At the r²SCAN level, tetragonal BaAgSn3 [I4mm] (remark: metallic, and in good metals electrons carry most of the heat) shows a Pugh ratio (K/G) of 2.53, a longitudinal sound velocity vL of 3.31 km/s, a transverse speed of sound of 1.68 km/s, a Debye velocity of 1.88 km/s, a θD of 183 K and a lower limit of lattice thermal conductivity of 0.39 W/(m K).

At the r²SCAN level, monoclinic Rb2CuV2O4(PO4)2 [P2_1/c] shows a Pugh ratio (K/G) of 1.68, a longitudinal sound velocity vL of 4.49 km/s, a transverse speed of sound of 2.58 km/s, a Debye velocity of 2.87 km/s, a θD of 353 K and a lower limit of lattice thermal conductivity of 0.92 W/(m K).

According to r²SCAN, rhombohedral K6PuO6 [R-3] has a Pugh ratio (K/G) of 1.44, a longitudinal sound velocity vL of 3.58 km/s, a transverse speed of sound of 2.15 km/s, a Debye velocity of 2.38 km/s, a θD of 267 K and a lower limit of lattice thermal conductivity of 0.62 W/(m K).

According to r²SCAN, PdRuO4 [P21/c] has a Pugh ratio (K/G) of 2.23, a longitudinal sound velocity vL of 7.07 km/s, a transverse speed of sound of 3.75 km/s, a Debye velocity of 4.19 km/s, a θD of 568 K and a lower limit of lattice thermal conductivity of 1.7 W/(m K).

According to r²SCAN+rVV10, monoclinic Ba2SrIn2Bi4 [C2/m] (remark: metallic, and in good metals electrons carry most of the heat) has a Pugh ratio (K/G) of 1.98, a longitudinal sound velocity vL of 2.61 km/s, a transverse speed of sound of 1.43 km/s, a Debye velocity of 1.60 km/s, a θD of 144 K and a lower limit of lattice thermal conductivity of 0.28 W/(m K).

At the r²SCAN level, tetragonal Ti4VSi3 [I4/mcm] (remark: metallic, and in good metals electrons carry most of the heat) shows a Pugh ratio (K/G) of 1.72, a longitudinal sound velocity vL of 7.88 km/s, a transverse speed of sound of 4.51 km/s, a Debye velocity of 5.01 km/s, a θD of 609 K and a lower limit of lattice thermal conductivity of 1.6 W/(m K).

At the r²SCAN level, orthorhombic CaRhAl4 [Pmma] (remark: metallic, and in good metals electrons carry most of the heat) shows a Pugh ratio (K/G) of 1.52, a longitudinal sound velocity vL of 6.46 km/s, a transverse speed of sound of 3.83 km/s, a Debye velocity of 4.24 km/s, a θD of 478 K and a lower limit of lattice thermal conductivity of 1.1 W/(m K).

At the r²SCAN level, cubic V6CoAu [Pm-3] (remark: metallic, and in good metals electrons carry most of the heat) shows a Pugh ratio (K/G) of 1.84, a longitudinal sound velocity vL of 5.90 km/s, a transverse speed of sound of 3.31 km/s, a Debye velocity of 3.69 km/s, a θD of 462 K and a lower limit of lattice thermal conductivity of 1.2 W/(m K).

According to r²SCAN, orthorhombic Mn3RhP2 [Pmc2_1] (remark: metallic, and in good metals electrons carry most of the heat) has a Pugh ratio (K/G) of 1.88, a longitudinal sound velocity vL of 5.19 km/s, a transverse speed of sound of 2.89 km/s, a Debye velocity of 3.22 km/s, a θD of 404 K and a lower limit of lattice thermal conductivity of 1.1 W/(m K).

According to r²SCAN, hexagonal Ti5Sn3 [P6_3/mcm] (remark: metallic, and in good metals electrons carry most of the heat) has a Pugh ratio (K/G) of 2.13, a longitudinal sound velocity vL of 5.34 km/s, a transverse speed of sound of 2.87 km/s, a Debye velocity of 3.20 km/s, a θD of 357 K and a lower limit of lattice thermal conductivity of 0.87 W/(m K).

At the r²SCAN level, Sc3PdCu2In3 [P-62m] (remark: metallic, and in good metals electrons carry most of the heat) shows a Pugh ratio (K/G) of 2.28, a longitudinal sound velocity vL of 4.69 km/s, a transverse speed of sound of 2.47 km/s, a Debye velocity of 2.76 km/s, a θD of 309 K and a lower limit of lattice thermal conductivity of 0.76 W/(m K).

At the r²SCAN level, orthorhombic Pt2ZrSi [Cmcm] (remark: metallic, and in good metals electrons carry most of the heat) shows a Pugh ratio (K/G) of 2.44, a longitudinal sound velocity vL of 5.04 km/s, a transverse speed of sound of 2.60 km/s, a Debye velocity of 2.91 km/s, a θD of 343 K and a lower limit of lattice thermal conductivity of 0.89 W/(m K).

According to r²SCAN, rhombohedral Ni3AuSn6 [R-3m] (remark: metallic, and in good metals electrons carry most of the heat) has a Pugh ratio (K/G) of 2.30, a longitudinal sound velocity vL of 4.10 km/s, a transverse speed of sound of 2.15 km/s, a Debye velocity of 2.40 km/s, a θD of 264 K and a lower limit of lattice thermal conductivity of 0.64 W/(m K).

At the r²SCAN+rVV10 level, monoclinic C10H18N2O6Zn2 [P2_1/c] shows a Pugh ratio (K/G) of 2.19, a longitudinal sound velocity vL of 4.59 km/s, a transverse speed of sound of 2.45 km/s, a Debye velocity of 2.73 km/s, a θD of 408 K and a lower limit of lattice thermal conductivity of 1.3 W/(m K).

According to r²SCAN, Ba2Mg [P4/mmm] (remark: metallic, and in good metals electrons carry most of the heat) has a Pugh ratio (K/G) of 1.49, a longitudinal sound velocity vL of 2.60 km/s, a transverse speed of sound of 1.55 km/s, a Debye velocity of 1.71 km/s, a θD of 138 K and a lower limit of lattice thermal conductivity of 0.23 W/(m K).

According to r²SCAN, FeRhGa2 [P4/mmm] (remark: metallic, and in good metals electrons carry most of the heat) has a Pugh ratio (K/G) of 2.20, a longitudinal sound velocity vL of 5.21 km/s, a transverse speed of sound of 2.77 km/s, a Debye velocity of 3.10 km/s, a θD of 390 K and a lower limit of lattice thermal conductivity of 1.1 W/(m K).